Computed values

When Ru3WNb2Ti2 in No. 99 (P4mm ordering, 33% unlike pairs) is calculated with PBEsol, the density of electronic states g(E) within roughly 0.4 eV on either side of the Fermi level is 0.623 states/eV per atom and the total energy with respect to the P4mm configuration with 17% unlike-atom pairs is -11.71 meV atom⁻¹.
We ran r2SCAN on Pt14VTi in No. 44 and found that its density of electronic states g(E) within roughly 0.4 eV on either side of the Fermi level is 1.163 states/eV per atom, its spin polarisation in the vicinity of the Fermi level is 16.14 % and its largest atomic spin magnetic moment is 1.592 Bohr magnetons.
When YNi4B in P6/mmm (at 2.5 GPa) is calculated with vdW-DF2, the density of electronic states g(E) within roughly 0.4 eV on either side of the Fermi level is 0.551 states/eV per atom.
When ordered Hf0.5Zr0.5C in No. 156 is calculated with WC, the density of electronic states g(E) within roughly 0.4 eV on either side of the Fermi level is 0.176 states/eV per atom.
We ran mBEEF on Ni10WCr in No. 8 and found that its density of electronic states g(E) within roughly 0.4 eV on either side of the Fermi level is 1.005 states/eV per atom, its spin polarisation in the vicinity of the Fermi level is -29.17 % and its largest atomic spin magnetic moment is 2.195 Bohr magnetons.
We ran HSE06 on Co2USi2 in No. 69 (remark: doubtful: the run may have ended in a false, metastable or unconverged electronic or spin state) and found that its density of electronic states g(E) within roughly 0.4 eV on either side of the Fermi level is 0.356 states/eV per atom and its largest atomic spin magnetic moment is 1.961 Bohr magnetons.
When Al5Ag6Ti in No. 65 (lattice fixed to that of TiRu6Al5) is calculated with PBEsol, the density of electronic states g(E) within roughly 0.4 eV on either side of the Fermi level is 0.451 states/eV per atom.
When Ni3Pt4Mn2Fe3 in No. 10 is calculated with HSE06 (remark: not the ground state), the density of electronic states g(E) within roughly 0.4 eV on either side of the Fermi level is 0.247 states/eV per atom, the spin polarisation in the vicinity of the Fermi level is -17.01 % and the largest atomic spin magnetic moment is 4.020 Bohr magnetons.